We ran HSE06 + spin-orbit coupling on holes in tetragonal Sr₂CaPN in No. 123 and found that its maximum S²σ/τ at 300 K is 5.4 ×10¹⁰ W/(m K² s), its maximum S²σ/τ at 600 K is 18 ×10¹⁰ W/(m K² s) and its maximum S²σ/τ at 900 K is 35 ×10¹⁰ W/(m K² s).